Task: estimate the WC result for TiSc2N3 (#65).
Answer: theoretical electronic band gap 0.00 eV

Task: estimate the r2SCAN50 result for Ga5Al3PSb7 (Pmm2).
Answer: theoretical electronic band gap 2.83 eV

Task: estimate the rev-vdW-DF2 result for W5Ti4 (#139).
Answer: near-Fermi-level density of states (DOS, window half-width ≈ 0.2 eV) 1.277 states/eV per atom

Task: estimate the HSEsol result for Au3Li2Er (#123) (remark: not the ground state).
Answer: theoretical electronic band gap 0.00 eV

Task: estimate the r²SCAN result for K2Ge2H4ICl (#6).
Answer: density ρ 2.734 g cm⁻³, mean nearest-neighbour (NN) spacing 2.038 angstrom, unit-cell edge length a 5.930 angstrom, unit cell dimension b 6.375 angstrom, unit cell dimension c 6.883 angstrom and β (conventional cell) 114.5 °

Task: estimate the MS1 result for Tl4S5Te (#87).
Answer: near-Fermi-level density of states (DOS, window half-width ≈ 0.2 eV) 0.422 states/eV per atom

Task: estimate the PBEsol+DMFT result for SnIn2PdO6 (#146).
Answer: largest long-lived d-shell local moment in the paramagnetic state 1.672 μ_B and maximum instantaneous local moment of a d shell 1.755 μ_B

Task: estimate the r2SCAN+D3(BJ) result for GeSbSe (C2/m) (remark: doubtful: the gap is so narrow that the bands may be inverted).
Answer: hole effective mass (harmonic mean over directions) 0.236 m_0